Ba₂Mg₁₇ (R3̄m), substitutional K impurity at the Ba site, substitution level 1/4 by LDA (remark: doubtful: it includes the strain energy of another functional's geometry) => energy of substitution 1.2 eV